[r²SCAN0] Cu2 Nb1 O6 V1 (R3, rhombohedral), under uniaxial strain of -4.5% in the [0001] direction, other dimensions fixed: theoretical bandgap energy = 2.32 eV